Compound; Space group; Functional; Remark; Computed E_g [eV]; experiment
hexagonal zinc sulfide; -; HSE06 hybrid DFT; -; 3.50; band gap 3.91 eV (2H, 2 K, gap at Gamma)
W10Pr5Si10C3; Cmmm; r2SCAN meta-GGA; 4f levels left out; 0.00; -